Simulation summary

crystal & space group & theory & calculated band gap [eV] \\
\hline
AsBaFZn & P4/nmm & HSE06 & 1.00 \\
Cu3ZnNi4V16O48 & C2 & HSE06 & 3.44 \\